DFT results

[DFT (LDA)] orthorhombic ordered Sn0.5Ge0.5O2 (space group Cmmm), (010) facet, t_film = 13.1 Å: electron affinity = 6.81 eV
[DFT (LDA)] Nb2GaC MAX phase (space group P63/mmc), P substituting for C, 1 in 8: density of states within about 0.4 eV of the Fermi level = 0.467 states/eV per atom